VCrPt2 (P4/mmm) by r2SCAN → DOS at E_F with SOC 0.70 per eV per atom, cohesive energy including spin-orbit coupling 5.14 eV atom⁻¹
Nb4MoSi3 (I4/mcm) by r2SCAN (remark: metallic, and in good metals electrons carry most of the heat) → ratio of bulk modulus to shear modulus 1.83, speed of sound (longitudinal) 7.09 km/s, S-wave velocity V_S 3.99 km/s, mean sound speed 4.44 km/s, T_D 528 K, minimum lattice thermal conductivity κ_min 1.3 W m⁻¹ K⁻¹
LaMg2Cu2Ge2 (R-3m) by r2SCAN → avg. Bader charge (La) 1.48 e, avg. Bader charge (Mg) 1.53 e, avg. Bader charge (Cu) -0.64 e, avg. Bader charge (Ge) -1.63 e
BaSb2Te4 (Fdd2) by r2SCAN+rVV10 shifted to the HSE06 gap → calculated excess of the optical onset over the energy gap 0.22 eV, optical absorption edge at 10 μm⁻¹ (direct transitions only) 1.85 eV, absorption coefficient at 589 nm from direct transitions 20 per μm, theoretical maximum power conversion efficiency of a 0.5 μm thick solar cell from direct absorption 25.4 %
Ni7PtSi8 (P-1) by r2SCAN → calculated band gap in the presence of spin-orbit coupling 0.00 eV
ScW6Mo5 (Immm) by r2SCAN → principal EFG component V_zz at the Sc site 0.67 ×10²¹ V/m², electric field gradient asymmetry η at the scandium nucleus 0.58, magnitude of C_Q(Sc) 3.58 MHz, highest nuclear quadrupole resonance frequency of scandium 0.741 MHz
TiMnRu2 (Fm-3m) by r2SCAN → formation energy from the elements -0.45 eV atom⁻¹
Nd3Cu3Sb4 (I-43d) by r2SCAN → principal EFG component V_zz at the Cu site -0.149 ×10²¹ V/m², electric field gradient asymmetry η at the copper nucleus 0.00, magnitude of C_Q(Cu) 0.793 MHz, highest nuclear quadrupole resonance frequency of copper 0.397 MHz, principal EFG component V_zz at the Sb site -17.7 ×10²¹ V/m², electric field gradient asymmetry η at the antimony nucleus 0.00